tremolite Ca2Mg5Si8O24H2 by HSE06 => unit cell dimension a 9.904 angstrom, length of lattice vector b 18.066 angstrom, c 5.289 angstrom, lattice angle β 104.42 degrees
C14 Mg2Ca by optB86b-vdW => unit cell dimension a 6.209 angstrom, c 9.970 angstrom; vs experiment: a = 6.239, c = 10.146 Å (hexagonal)
B2 PdLu by r²SCAN+rVV10 => net spin moment 0.0 Bohr magnetons per atom
aluminum antimonide (AlSb) by revPBE+D3 => longitudinal sound speed cl 4.72 km/s, shear sound velocity 2.62 km/s, Debye characteristic temperature 282 K; vs experiment: longitudinal speed of sound 4.91 km/s, transverse speed of sound 2.84 km/s, Debye temperature 292 K (zincblende, 300 K)